{"compound": "La4 O12 Zr3", "space_group": "P-1", "system": "(031)-oriented surface, top layer La4 O12 Zr3, then La4 O12 Zr3", "method": "r2SCAN meta-GGA", "energy of filled surface states above the top of the valence band [eV]": 0.36, "lowest empty surface level below the bottom of the conduction band [eV]": 0.29, "scalar surface stress ½ Tr f (positive if tensile) [N/m]": 1.3}
{"compound": "Ga3 O14 Sb1 Si2 Sr3", "space_group": "P321", "system": "Li incorporated on the Sr sublattice, at the defect's most favorable μ limit", "method": "r2SCAN with HSE06 band edges", "remark": "further charges may be stable", "defect formation energy at mid-gap [eV]": 1.21}